Computed values

pristine Cu₂O (111) facet, S atom (in CH3O3S; bonded to 3 O and C; accepting an H bond from O) of reacted MeSO3H (split into CH3O3S (on Cu) and H (on O)), surface coverage 0.81 nm⁻² / HSE06 ΔSCF on r²SCAN+rVV10 geometries (remark: its lab check passed, but had no case like this; another termination may be more stable; the surface is metastable, as it has a lower form; includes a rearrangement of the slab; other products may be lower; less sure, as electrons probably drifted into a level that the hole pulls down) / core-level S 2p3/2 binding energy (from the vacuum level of the adsorbate-free surface, calibrated to one measured line): 173.41 eV
antipolar Pbca Hf₀.₅Zr₀.₅O₂ (100) slab in vacuum (6 cation layers), indices on the 10.0×5.2×5.1 Å cell, Hf/Zr in alternate planes, per face and 27 Å² cell 1 × (3 O swapped for 2 N) / r²SCAN+rVV10 (remark: not checked against measurements) / effective coordination number in cation layer 1 (counted from the face with the higher vacuum level): 4.8 / effective coordination number in cation layer 2 (counted from the face with the higher vacuum level): 5.8 / effective coordination number in cation layer 3 (counted from the face with the higher vacuum level): 6.8 / effective coordination number in cation layer 4 (counted from the face with the higher vacuum level): 6.8 / effective coordination number in cation layer 5 (counted from the face with the higher vacuum level): 6.5 / effective coordination number in cation layer 6 (counted from the face with the higher vacuum level): 4.8
reaction ScCp2Cl* + Si* → ScCp2* + SiCl* on Sc/Si-terminated ScSi(010) (axes c < a < b) / harmonic transition-state theory on rev-vdW-DF2 (remark: this method missed its lab check on barriers; a bond is so stretched that an adsorbate may be little more than its pieces; no saddle, and the path may rise further) / log10 of the backward rate constant in s⁻¹ (300 °C, per site at unit coverages): -0.2
intermediate in the gas-phase ligand-exchange reaction IrCl(CO)₃ + Si₂H₆ → IrH(CO)₃ + SiH₃SiH₂Cl, on the singlet surface, with no reacting bonds present except the existing Ir–Cl and the new Ir–H / ωB97M-V//ωB97X-D3(BJ) (remark: not checked against measurements) / enthalpy at 298 K relative to the separated reactants: -67.7 kJ/mol
a-InGaZnO (In:Ga:Zn = 2:3:1), In atom (with a share of the trapped electrons; neighbours O at 2.10, 2.10 and 2.10 Å; nearest metal In at 2.83 Å; 2.84 Å from the defect) at interstitial H (charge -1; as a hydroxyl; nearest metals In at 2.6 Å, Ga at 2.6 Å, In at 2.7 Å, Ga at 2.8 Å and In at 2.8 Å) / LAK ΔSCF on r²SCAN geometries (remark: not checked against measurements; a learned potential made the glass; metals trap two of the electrons, and in HSE06 such forms are almost never as stable as charge +1; includes a lasting rearrangement of the glass; without the cell's charged background, about 0.2 eV higher per unit of positive charge) / core-level In 3d binding-energy shift (relative to its element's mean in the defect-free film): -0.46 eV
hydroxylated monoclinic ZrO2(001), with 7.5 bridging OH per nm², after adsorbing 7.5 HF per nm², 1.07 nm² cell / rev-vdW-DF2//r²SCAN+rVV10 (remark: a rebuilt layer, which a real surface needn't reach) / shift of the vacuum level from the unmodified surface (against the potential deep in the slab): -0.20 eV
reaction Co(acac)2(g) + 5 SiH2Cl2(g) → CoSi2(s) + 3 SiCl2(g) + 3 C2H2(g) + 4 CO(g) + 7 H2(g) + 4 HCl(g), acac: acetylacetonate / r²SCAN+rVV10//rev-vdW-DF2 (remark: this method missed its lab check, putting depositions too far uphill) / electronic reaction energy: 21.59 eV / reaction free energy with each gas at 1 bar (200 °C): 9.77 eV / reaction free energy with each gas at 1 bar (300 °C): 7.66 eV / reaction free energy with each gas at 1 bar (400 °C): 5.55 eV
gas-phase dissociation Si(OMe)3(dmp) → Si(OMe)2(dmp) + OCH3, dmp: 3-dimethylaminopropyl / r²SCAN-D4//ωB97X-D3(BJ) (remark: not checked against measurements) / bond dissociation energy at 0 K: 4.72 eV
Mo on Hf's site in a stack of monoclinic HfO2(010) between Mo(110) electrodes, within the monoclinic HfO₂ layer, d = 10.4 Å from the electrode's outermost plane, interface 1, 7 O neighbours, 9.4×10¹³ cm^-2 / HSE06 (remark: one site in one model) / charge state at the electrode's Fermi level: -1 e / number of Bader electrons that the electrode gains from the defect: -0.25 / length of the Mo atom's shortest bond, to O: 2.020 Å / Bader charge of the Mo atom: 1.98 e
SiH3SiH2SiH2 adsorbed on Si-terminated Mo3Si(110) precovered with 7.4 Br per nm², 1.35 nm² cell / optB88-vdW//rev-vdW-DF2 (remark: the same calculation in rev-vdW-DF2 missed its lab check on clean surfaces; an adsorbate has partly split) / change in adsorption energy from the clean surface (positive if weaker): 1.86 eV
oxidative attack of H₂O₂ on the Al–As bond of the AlCl₂(H₂O)–AsH₂ cluster model of AlAs in water, with 3 extra water molecules treated explicitly, 1 mol L⁻¹ etchant, oxidation via a multistep mechanism / PBE0-D3(BJ)/SMD//B3LYP-D4 (remark: this method missed its lab check; the change with temperature is unreliable; B3LYP-D4 and ωB97M-V disagree, so the saddle may be misplaced; the metal has fewer neighbors than in many solids, so may react far more easily than its film; the metal may hold too few waters; ωB97M-V's barriers on metals are below measured ones) / log10 of the Eyring rate per bond in s⁻¹ (80 °C, 1 mol/L of etchant): 2.3
monoclinic HfO₂(1̄11) hydroxylated to 2.3 bridged and 2.3 terminal OH groups/nm², O atom (bonded to C) of intact adsorbed Co(CO)3(NO), surface coverage 0.76 nm⁻² / HSE06 ΔSCF on r²SCAN+rVV10 geometries (remark: not checked against measurements; a bond of the surface opens) / core-level O 1s binding-energy shift (relative to O bonded to C in gaseous Co(CO)3(NO)): -1.59 eV
Mo substituting for Al at the Σ3 (112)[1-10] symmetric tilt grain boundary in CsCl-type IrAl, one solute atom per 0.88 nm² / r2SCAN (remark: not checked against measurements) / Rice-Wang change in the work of separation per solute atom (negative if embrittling) (solute at its most stable site on either fracture surface): -1.05 eV / change in the work of separation per area (solute at its most stable site on either fracture surface): -0.19 J/m² / free-surface segregation energy from a substitutional site in bulk IrAl (negative if bound) (solute at its most stable site on either fracture surface): -1.94 eV
WF₆ on the bare (112̄0) face of 4H-SiC, coverage 0.93 per nm², reacted: split into WF4 (on C and Si) and 2 × F (on Si), 2 W-F bonds opened / rev-vdW-DF2//r²SCAN+rVV10 (remark: the same calculation in r2SCAN+rVV10 missed its lab check; other products may be lower) / reactive adsorption energy from the gas (negative if exothermic): -3.91 eV
CF₂ on α-cristobalite SiO₂ (101) with 4.9 NH₂ per square nanometre, associative (non-dissociative) adsorption at 0.61 nm⁻² / r²SCAN+rVV10 (remark: the surface is metastable, as it has a lower form; at best metastable, as a reacted form is lower in r2SCAN+rVV10) / net Bader charge on the adsorbate: -0.30 e / vacuum level shift on adsorption: 0.68 eV
bare Si(100), with buckled dimers (p(2×2)), band of the N-C stretch of CH3 bonded to N (mixed with the N-C stretch of CH2 bonded to C and N; rock of CH3 bonded to N; the higher in wavenumber of 2 such; one mode per cell) at the reacting site after the step Hf(NEtMe)4 → Hf(NEtMe)3* + NEtMe*, 1.2 nm² cell / rev-vdW-DF2 (remark: not checked against measurements; the product may have lower forms) / infrared intensity (per cell, field normal to the surface): 5.2 km/mol
a free-standing (100) film of 6 cation layers cut from rutile (P42/mnm) GeO2, 2×2 cell, with 5 H2O taken up on each face per 51 Å² cell / PBEsol on r²SCAN+rVV10 geometries (remark: not checked against measurements; some molecules are loosely bound and turn easily; sensitive to the arrangement of H) / magnitude of the difference between its faces' vacuum levels: 0.01 eV
chlorinated α-Al₂O₃(0001) with surface densities of 5.1 nm⁻² terminal Cl and 5.1 nm⁻² bridging OH, reaction O-H* + Hf(NEtMe)4 → O-Hf(NEtMe)3* + HNEtMe (first ligand exchange), surface cell area 1.37 nm² / ωB97M-V//r²SCAN+rVV10 (remark: not checked against measurements) / adsorption energy before reaction (negative if bound): -0.66 eV / reaction energy (from the separated reactants to the separated products, at the best site found): -1.68 eV
an O vacancy near the interface of Al2O3 on GaN(0001), 1.7 Å into the amorphous Al2O3 from interface 2, the N face, (000-1), of GaN against Al2O3, total charge +1, reaction: H in the O vacancy → the vacancy + H on a nearby anion / r2SCAN (remark: one path at one site in one model; only H's modes are counted, with one too many at the saddle; not checked against measurements) / zero-point correction to the forward barrier (with hydrogen): 0.097 eV / zero-point correction to the forward barrier (with deuterium): 0.069 eV / zero-point correction to the reverse barrier (with hydrogen): -0.022 eV / zero-point correction to the reverse barrier (with deuterium): -0.015 eV / zero-point correction to the reaction energy (with hydrogen): 0.119 eV / zero-point correction to the reaction energy (with deuterium): 0.084 eV
gas-phase ligand-exchange reaction HfH₂I₂ + AlH₃ → HfH₃I + AlH₂I / ωB97X-D3(BJ) / Hf-H distance (new bond in the first product): 1.84 Å / Hf-H Mayer bond order (new bond in the first product): 0.97 / Hirshfeld charge on the Hf in the first product: 0.66 e / Al-I distance (new bond in the second product): 2.45 Å / Al-I Mayer bond order (new bond in the second product): 1.20 / Hirshfeld charge on the Al in the second product: 0.46 e
the aqueous equilibrium [Ag(C2HO4)(H2O)2] ⇌ [Ag(C2O4)(H2O)2]⁻ + H⁺, ligand, in any protonation state: oxalate / PBE0-D3(BJ)/SMD//B3LYP-D4 with no outer waters and a literature proton hydration energy (remark: the same calculation in ωB97M-V/SMD missed its lab check; the method's mean absolute error on like measurements is 4.1 log units) / pKa at 25 °C: 6.2
amorphous ternary oxide containing indium and zinc in a mole ratio of 1 to 3, Zn atom (bonded to 4 O; 2.35 Å from the defect) at interstitial H (charge +1; as a hydroxyl; nearest metals Zn at 2.3 Å, Zn at 2.5 Å, In at 2.6 Å, In at 2.9 Å and Zn at 2.9 Å) / LAK on r²SCAN geometries (remark: such values missed their lab check; a learned potential made the glass; includes a lasting rearrangement of the glass) / quadrupole coupling C_Q of ⁶⁷Zn: 26.0 MHz
Ga₂O₃ in the amorphous phase, O atom (bonded to 3 Ga; 2.76 Å from the defect) at an O vacancy holding two H (charge 0; as two H on metals; the missing O was bonded to 3 Ga; nearest metals Ga at 1.8 Å, Ga at 1.9 Å, Ga at 2.0 Å, Ga at 2.8 Å and Ga at 3.2 Å) / r2SCAN (remark: not checked against measurements; a learned potential made the glass; with the core hole its sign may differ) / initial-state O 1s binding-energy shift (relative to its element's mean in the defect-free film): -0.49 eV / initial-state O 1s binding-energy shift (relative to the same atom without the defect): 0.00 eV
near-interface O vacancy complexed with 2 H atoms at a-HfO₂/monolayer WS₂, within non-crystalline HfO₂, 1.1 Å from interface no. 1 / HSE06+D3(BJ) (remark: one site in one model; the passivant doesn't stay bonded at the defect; this method missed its lab check) / isotropic Hf-177 hyperfine coupling of the atom with the most spin (charge state +3): 291.0 MHz